First-principles data

diamond-cubic Ge (space group Fd-3m), vacancy of Ge next to interstitial H, at the measured lattice, charge -2, spin 1/2, about Cs symmetry, nucleus: H with 1 Ge at 1.55 Å, part of the defect, 2.64 Å from the atom with the most spin / HSE06 (remark: probably depends on the cell's size; sensitive to the k-mesh) / principal ¹H hyperfine value (smallest in size): 0.47 MHz / principal ¹H hyperfine value (middle in size): 0.76 MHz / principal ¹H hyperfine value (largest in size): -4.12 MHz